compound  case  method  remark  dissociation energy for release of a free Br atom, defect charge q = 0 in both initial and final states [eV]  binding energy referenced to a single Br atom in vacuum (p-type limit with EF at the Si VBM, positive for exothermic binding) [eV]  energy gained on binding a free bromine atom when the Fermi level lies at silicon mid-gap [eV]  Eb vs. free Br atom (EF = EC of Si, positive if bound) [eV]
Si dangling bond backed by N_2O, with added Br, in the interface region of Si₄O₅N₂ on a Si(001) substrate  4.1 Å into the amorphous Si4O5N2 from interface 1  DFT-r2SCAN  one site in one model; the site was built around H, so may be tight; a lower structure may be missing; not checked against measurements  1.46  1.46  1.46  1.46